transition-state theory on optB88-vdW//r2SCAN+rVV10 run on a-Al₂O₃ (7.2 OH/nm²), reaction [C4H12NSi]* + Mo(C6H6)2 → [C4H12NSi]Mo(C6H6)* + C6H6 at a full inhibitor layer of bis(dimethylamino)dimethylsilane (bound by SiMe2(NMe2)2 + H* → SiC4H12N* + C2H7N; 1.8 per nm²), 1.11 nm² slab cell, gas phase at 10 Pa (remark: not checked against measurements; from a constrained structure, not a true saddle; one patch of a glass that a learned potential made; the slab has a lower form; the true top may be higher; with estimated vibrations) finished: Ea(from adsorbed state, 250 °C) in the Arrhenius rate law = 2.25 eV, log k (base 10, k in s⁻¹) for the surface reaction from the adsorbed state at 250 °C = -8.2
transition-state theory on r2SCAN+rVV10 run on methylated amorphous SiO2 (a model of SiOCH), with 2.8 Si-CH3 and 1.4 OH per nm², reaction O-H* + MoOF4 → O-MoOF3* + HF, 1.45 nm² cell, gas at 10 Pa (remark: this method missed its lab check on sticking probabilities; one patch of a glass that a learned potential made; the slab may have a lower form) finished: Ea(from adsorbed state, 250 °C) in the Arrhenius rate law = 0.74 eV, lg(A/s⁻¹) for the forward reaction of the adsorbed reactant, T = 250 °C = 12.4, log k (base 10, k in s⁻¹) for the surface reaction from the adsorbed state at 250 °C = 5.3, log10 of the reverse rate constant in s⁻¹ at 250 °C = 8.3, log10 of the reaction probability per surface collision at 250 °C = -4.1
transition-state theory on optB88-vdW//r2SCAN+rVV10 run on TiN(111) with a full monolayer of O at the next-layer N lattice sites and 1/3 ML H bonded to O, reaction OH* + H2 → H* + H2O, 0.93 nm² slab cell, gas phase at 10 Pa (remark: r2SCAN+rVV10 missed its lab check on barriers) finished: Ea(from adsorbed state, 250 °C) in the Arrhenius rate law = 2.72 eV, log k (base 10, k in s⁻¹) for the surface reaction from the adsorbed state at 250 °C = -15.6, log10 of the reverse rate constant in s⁻¹ at 250 °C = -2.8, log10 of the reaction probability per surface collision at 250 °C = -28.3
transition-state theory on rev-vdW-DF2//r2SCAN+rVV10 run on bare ruthenium(0001), reaction Hf(MeCp)2Me(OMe) → C14H19HfO* + H* (by C-H scission; Hf(MeCp)2Me(OMe) = methoxo(methyl)bis(methylcyclopentadienyl)hafnium) at a full inhibitor layer of acetic acid (bound by AcOH → C2H3O2* + ½ H2; 7.6 per nm²), 1.57 nm² slab cell, gas phase at 10 Pa (remark: not checked against measurements; from a constrained structure, not a true saddle; the inhibitors move aside, over an unknown barrier; with estimated vibrations) finished: Ea(from adsorbed state, 250 °C) in the Arrhenius rate law = 4.30 eV, log k (base 10, k in s⁻¹) for the surface reaction from the adsorbed state at 250 °C = -31.0, log10 of the reaction probability per surface collision at 250 °C = -46.1
transition-state theory on r2SCAN+rVV10 run on bare molybdenum(110), reaction Hf(NMe2)4 → C8H23HfN4* + H* (by C-H scission; Hf(NMe2)4 = tetrakis(dimethylamido)hafnium) at a full inhibitor layer of ethanol (bound by EtOH → C2H5O* + ½ H2; 5.9 per nm²), less one molecule per cell,, 1.54 nm² slab cell, gas phase at 10 Pa (remark: not checked against measurements; the reference layer relaxed to a lower form; with estimated vibrations) finished: Ea(from adsorbed state, 250 °C) in the Arrhenius rate law = 0.90 eV, lg(A/s⁻¹) for the forward reaction of the adsorbed reactant, T = 250 °C = 9.1, log k (base 10, k in s⁻¹) for the surface reaction from the adsorbed state at 250 °C = 0.5, log10 of the reverse rate constant in s⁻¹ at 250 °C = 2.6, log10 of the reaction probability per surface collision at 250 °C = -13.4
transition-state theory on ωB97M-V//r2SCAN+rVV10 run on a-Si₃N₄ slab terminated by NH₂ (4.3 nm⁻²) and NH (4.3 nm⁻²), reaction N-H* + Hf(OiPr)4 → N-Hf(OiPr)3* + iPrOH (Hf(OiPr)4 = tetraisopropoxohafnium) at a full inhibitor layer of acetic acid (bound by AcOH + NH2* → C2H3O2* + NH3; 4.3 per nm²), less one molecule per cell,, 1.16 nm² slab cell, gas phase at 10 Pa (remark: not checked against measurements; crowded by its periodic images; its edge-sharing tetrahedra may be unusually reactive; one patch of a glass that a learned potential made; the slab has a lower form; with estimated vibrations) finished: Ea(from adsorbed state, 250 °C) in the Arrhenius rate law = 1.04 eV, log k (base 10, k in s⁻¹) for the surface reaction from the adsorbed state at 250 °C = 3.1
transition-state theory on optB88-vdW//r2SCAN+rVV10 run on TiC (100), bare, reaction SiMe3(NMe2) → SiMe3* + NMe2* (SiMe3(NMe2) = (dimethylamino)trimethylsilane), 1.21 nm² slab cell, gas phase at 10 Pa (remark: r2SCAN+rVV10 missed its lab check on sticking probabilities) finished: Ea(from adsorbed state, 250 °C) in the Arrhenius rate law = 1.46 eV, log k (base 10, k in s⁻¹) for the surface reaction from the adsorbed state at 250 °C = -3.2, log10 of the reverse rate constant in s⁻¹ at 250 °C = -0.7, log10 of the forward turnover frequency in s⁻¹ at 250 °C, neglecting the reverse reaction = -8.4
transition-state theory on optB88-vdW//r2SCAN+rVV10 run on amorphous HfO2 with 6.7 OH per nm², reaction O-H* + Ru(tmm)(CO)3 → O-Ru(CO)3(tmm·H)* (Ru(tmm)(CO)3 = tricarbonyl(trimethylenemethane)ruthenium) at a full inhibitor layer of 3-hexyne (bound by hexyne + H* → C6H11*; 2.5 per nm²), less one molecule per cell,, 1.19 nm² cell, gas at 10 Pa (remark: not checked against measurements; from a constrained structure, not a true saddle; one patch of a glass that a learned potential made; the true top may be higher; with estimated vibrations) finished: Ea(from adsorbed state, 250 °C) in the Arrhenius rate law = 1.31 eV, log k (base 10, k in s⁻¹) for the surface reaction from the adsorbed state at 250 °C = -0.7, log10 of the reverse rate constant in s⁻¹ at 250 °C = 5.3, log10 of the forward turnover frequency in s⁻¹ at 250 °C, neglecting the reverse reaction = -5.5
transition-state theory on HSE06-D3(BJ)//r2SCAN+rVV10 run on AlN(0001) with 3/4 ML NH₂ and 1/4 ML NH₃ on the top-layer Al atoms, reaction NH2* + aniline → NHPh* + NH3, 1.00 nm² slab cell, gas phase at 10 Pa (remark: r2SCAN+rVV10 missed its lab check on sticking probabilities; a higher saddle may lie on the way; the polar slab has an unscreened field; the saddle may be that of another motion) finished: Ea(from adsorbed state, 250 °C) in the Arrhenius rate law = 1.92 eV, log k (base 10, k in s⁻¹) for the surface reaction from the adsorbed state at 250 °C = -6.5, log10 of the reverse rate constant in s⁻¹ at 250 °C = 2.1, log10 of the reaction probability per surface collision at 250 °C = -18.0
transition-state theory on optB88-vdW//r2SCAN+rVV10 run on amorphous Si₂N₂O (1.7 NH₂/nm², 3.4 OH/nm², 3.4 NH/nm²), reaction O-H* + Hf(NMe2)4 → O-Hf(NMe2)3* + HNMe2 (with further changes of bonds; Hf(NMe2)4 = tetrakis(dimethylamido)hafnium), 1.18 nm² slab cell, gas phase at 10 Pa (remark: r2SCAN+rVV10 missed its lab check on sticking probabilities; crowded by its periodic images; its edge-sharing tetrahedra may be unusually reactive; one patch of a glass that a learned potential made; the adsorbed molecule has a nearly broken bond; the slab has a lower form; with estimated vibrations) finished: Ea(from adsorbed state, 250 °C) in the Arrhenius rate law = 0.04 eV, log k (base 10, k in s⁻¹) for the surface reaction from the adsorbed state at 250 °C = 10.9
transition-state theory on rev-vdW-DF2//r2SCAN+rVV10 run on amorphous Ta2O5 with 4.7 OH per nm², reaction [C4H9S]* + MoO2Cl2 → Cl* + [C4H9S]MoO2Cl at a full inhibitor layer of butanethiol (bound by BuSH + OH* → C4H9S* + H2O; 3.1 per nm²), 1.27 nm² cell, gas at 10 Pa (remark: not checked against measurements; an unconfirmed saddle; one patch of a glass that a learned potential made; the slab has a lower form; with estimated vibrations) finished: Ea(from adsorbed state, 400 °C) in the Arrhenius rate law = 0.50 eV, log k (base 10, k in s⁻¹) for the surface reaction from the adsorbed state at 400 °C = 9.5, log10 of the reverse rate constant in s⁻¹ at 400 °C = 7.3, log10 of the reaction probability per surface collision at 400 °C = -3.9
transition-state theory on HSE06-D3(BJ)//r2SCAN+rVV10 run on a-TiO₂ (4.1 OH/nm²), reaction [C4H10O3P]H* + HfCl4 → [C4H10O3P]HfCl3* + HCl at a full inhibitor layer of butylphosphonic acid (bound by BuPO3H2 + OH* → PC4H10O3* + H2O; 3.4 per nm²), less one molecule per cell,, 1.46 nm² slab cell, gas phase at 10 Pa (remark: not checked against measurements; an unconfirmed saddle; one patch of a glass that a learned potential made; the reference layer relaxed to a lower form; with estimated vibrations) finished: Ea(from adsorbed state, 250 °C) in the Arrhenius rate law = 0.67 eV, log k (base 10, k in s⁻¹) for the surface reaction from the adsorbed state at 250 °C = 6.6, log10 of the reverse rate constant in s⁻¹ at 250 °C = 11.7, log10 of the reaction probability per surface collision at 250 °C = 0.0
transition-state theory on r2SCAN+rVV10 run on bare copper(111), reaction HfCl4 → HfCl3* + Cl* at a full inhibitor layer of acetylacetone (enol) (bound by Hacac → C5H7O2* + ½ H2; 2.7 per nm²), 1.48 nm² slab cell, gas phase at 10 Pa (remark: not checked against measurements; the inhibitors move aside, over an unknown barrier; with estimated vibrations) finished: Ea(from adsorbed state, 250 °C) in the Arrhenius rate law = 0.21 eV, lg(A/s⁻¹) for the forward reaction of the adsorbed reactant, T = 250 °C = 13.1, log k (base 10, k in s⁻¹) for the surface reaction from the adsorbed state at 250 °C = 11.1, log10 of the reverse rate constant in s⁻¹ at 250 °C = 4.7, log10 of the reaction probability per surface collision at 250 °C = 0.0
transition-state theory on ωB97M-V//r2SCAN+rVV10 run on amorphous WO₃, OH coverage 4.1 nm⁻² (native WOx model), reaction C3H9Si* + H2 → C3H10Si + H* at a full inhibitor layer of (dimethylamino)trimethylsilane (bound by SiMe3(NMe2) + H* → SiC3H9* + C2H7N; 2.7 per nm²), 1.46 nm² slab cell, gas phase at 10 Pa (remark: r2SCAN+rVV10 missed its lab check on layers' densities and losses; a higher saddle may lie on the way; one patch of a glass that a learned potential made) finished: Ea(from adsorbed state, 250 °C) in the Arrhenius rate law = 2.34 eV, log k (base 10, k in s⁻¹) for the surface reaction from the adsorbed state at 250 °C = -11.5, log10 of the reverse rate constant in s⁻¹ at 250 °C = 2.5, log10 of the reaction probability per surface collision at 250 °C = -24.3
transition-state theory on rev-vdW-DF2//r2SCAN+rVV10 run on bare W(110), reaction Hf(NEtMe)4 → C12H31HfN4* + H* (by C-H scission; Hf(NEtMe)4 = tetrakis(ethylmethylamido)hafnium) at a full inhibitor layer of trimethoxy(propyl)silane (bound by Si(nPr)(OMe)3 → SiC5H13O2* + CH2O* + ½ H2; 2.0 per nm²), 1.48 nm² cell, gas at 10 Pa (remark: not checked against measurements; an unconfirmed saddle; the inhibitors move aside, over an unknown barrier; with estimated vibrations) finished: Ea(from adsorbed state, 250 °C) in the Arrhenius rate law = 1.41 eV, log k (base 10, k in s⁻¹) for the surface reaction from the adsorbed state at 250 °C = -4.1, log10 of the reaction probability per surface collision at 250 °C = -17.4
transition-state theory on r2SCAN+rVV10 run on Cu₂O(100) surface bearing 5.6 bridging OH groups per nm², representing the native oxide of copper, reaction O-H* + Ta(NMe2)5 → O-Ta(NMe2)4* + HNMe2 (Ta(NMe2)5 = pentakis(dimethylamido)tantalum), 1.43 nm² slab cell, gas phase at 10 Pa (remark: this method missed its lab check on sticking probabilities) finished: Ea(from adsorbed state, 250 °C) in the Arrhenius rate law = 0.20 eV, lg(A/s⁻¹) for the forward reaction of the adsorbed reactant, T = 250 °C = 11.1, log k (base 10, k in s⁻¹) for the surface reaction from the adsorbed state at 250 °C = 9.2, log10 of the reverse rate constant in s⁻¹ at 250 °C = 3.4, log10 of the reaction probability per surface collision at 250 °C = 0.0